Computed values

* Cs$_{6}$Ag$_{3}$Ta$_{2}$SbTe$_{8}$Se$_{4}$ (space group Fddd, orthorhombic): r²SCAN+rVV10 modulus of elasticity in shear 5 GPa, Young's modulus (Y) 15 GPa